DFT results

r²SCAN + spin-orbit coupling predicts that mobile electrons in Ba1 Mg1 Si1 (space group P4/nmm, no. 129) (remark: The undoped crystal's own electrons and holes change the coefficient by 10 μV/K or more up to 10²⁰ per cm³ at 300 K, up to 10²⁰ at 600 K and up to 10²⁰ at 900 K, and the second set's often at heavier doping and lower temperature too. Those values, of which some even have their sign reversed, hang on the overlap, and on giving electrons and holes the same relaxation time. r2SCAN can close a real gap. HSE06 gives these bands no gap) has a maximum power factor per unit relaxation time (PF/τ) at 300 K of 1.1 ×10¹⁰ W/(m K² s), a maximum power factor per unit relaxation time (PF/τ) at 600 K of 5.6 ×10¹⁰ W/(m K² s) and a maximum power factor per unit relaxation time (PF/τ) at 900 K of 12 ×10¹⁰ W/(m K² s).